DFT (PBEsol) run on Zr2Si in I4/mcm, Re substituting for Si, 25% Re finished: electronic density of states near the Fermi level (within about 0.4 eV) = 0.869 states/eV per atom
optB88-vdW run on Sn3Ge4C in P3m1, neutral C vacancy, 32-atom cell finished: electronic density of states near the Fermi level (within about 0.4 eV) = 0.255 states/eV per atom